Calculated properties

* SrGe6N8 (Imm2): r2SCAN+SOC r2SCAN gap with SOC 3.42 eV